amorphous In-Zn oxide (In:Zn = 1:2), O atom (bonded to 1 In and 3 Zn at 1.96 to 2.23 Å) (the lower in coupling of 2 such), defect-free, quenched sample 4; HSE06 on r2SCAN geometries (remark: such values missed their lab check; a learned potential made the glass; the sign means little, as η is near 1); quadrupole coupling C_Q of ¹⁷O: 2.33 MHz
amorphous indium gallium oxide with an atomic In:Ga ratio of 1:5, O atom (bonded to 3 Ga; 2.46 Å from the defect) at interstitial H (charge -1; as a hydroxyl; nearest metals Ga at 2.4 Å, Ga at 2.6 Å, Ga at 2.7 Å, Ga at 2.7 Å and Ga at 2.8 Å); HSE06 on r2SCAN geometries (remark: such values missed their lab check; a learned potential made the glass; metals trap two of the electrons, and in HSE06 such forms are almost never as stable as charge +1); quadrupole coupling C_Q of ¹⁷O: 5.12 MHz
amorphous In-Ga-Zn oxide (In:Ga:Zn = 1:3:6), O atom (bonded to 1 Ga and 3 Zn; 2.93 Å from the defect) at interstitial H (charge -1; as H on metal; nearest metals Zn at 1.7 Å, Zn at 1.8 Å, Zn at 1.9 Å, Zn at 2.4 Å and Ga at 3.1 Å); r2SCAN meta-GGA (remark: such values missed their lab check; a learned potential made the glass; usually not the lowest form at this charge; includes a lasting rearrangement of the glass); quadrupole coupling C_Q of ¹⁷O: 2.20 MHz; field-gradient asymmetry η: 0.66
InGaZnO4 (amorphous, quench rate = 270 K/ps), O atom (bonded to 2 Ga and 1 Zn; 3.03 Å from the defect) at interstitial H (charge -1; as a hydroxyl; nearest metals Zn at 2.3 Å, Zn at 2.4 Å, In at 3.0 Å, Ga at 3.0 Å and In at 3.0 Å); r2SCAN meta-GGA (remark: such values missed their lab check; a learned potential made the glass; metals trap two of the electrons, and in HSE06 such forms are almost never as stable as charge +1); quadrupole coupling C_Q of ¹⁷O: 4.77 MHz; field-gradient asymmetry η: 0.46